DFT results

formula & symmetry & system & method & result \\
\hline
SrMo2O12As2(010) slab & P2_1/c, No. 14 & slab: large & the study of adsorption in HSE06+D4 (starting from r2SCAN's structures) & adsorption energy of H2O by HSE06+D4 -0.86 eV \\
Sn3Ca2O8(100) slab & C2/m, No. 12 & - & the study of adsorption in HSE06+D4 (starting from r2SCAN's structures) & adsorption energy of H2O by HSE06+D4 -1.04 eV \\
palmierite-type V2Ba3O8(0001) slab & - & - & the study of adsorption in HSE06+D4 (starting from r2SCAN's structures) & adsorption energy of H2O by HSE06+D4 -0.84 eV \\
scheelite-type ZrGeO4(001) slab & - & - & the study of adsorption in HSE06+D4 (starting from r2SCAN's structures) & adsorption energy of H2O by HSE06+D4 -0.99 eV; adsorption energy of NH3 by HSE06+D4 -1.12 eV; adsorption energy of H2O less that of NH3 by HSE06+D4 0.13 eV \\
Mg6GeO8(100) slab & Fm-3m, No. 225 & - & the study of adsorption in HSE06+D4 (starting from r2SCAN's structures) & adsorption energy of H2O by HSE06+D4 -1.90 eV; adsorption energy of NH3 by HSE06+D4 -1.69 eV; adsorption energy of H2O less that of NH3 by HSE06+D4 -0.21 eV \\
Mn2In2O7 & Fd-3m & (211) surface & the study of adsorption in HSE06+D4 (starting from r2SCAN's structures) & adsorption energy of H2O by HSE06+D4 -1.41 eV \\
α-V2Mg2O7(010) slab & P2_1/c, No. 14 & - & the study of adsorption in HSE06+D4 (starting from r2SCAN's structures) & adsorption energy of H2O by HSE06+D4 -1.00 eV; adsorption energy of NH3 by HSE06+D4 -1.11 eV; adsorption energy of H2O less that of NH3 by HSE06+D4 0.11 eV \\
BeZnO2(100) slab & Pna2_1, No. 33 & - & the study of adsorption in HSE06+D4 (starting from r2SCAN's structures) & adsorption energy of H2O by HSE06+D4 -1.26 eV \\